First-principles data

tetragonal SrSnO3 in I4/mcm was studied in mBJ, where its median energy of optical transitions equals 10.66 eV.